WI4F2 (C2/m, No. 12), no spin; rev-vdW-DF2; ρ_calc 5.80 g/cm³; D(EF) 0.085 per eV per atom